DFT results

compound & symmetry & method & remark & mixing energy relative to Sn and Ge in the I41/amd structure [meV per atom] \\
\hline
SnGe$_3$ & I-42d, No. 122 & MACE-MPA-0 (machine-learned potential) & doubtful: the cell and its end members may not have kept one structure & 2.299 \\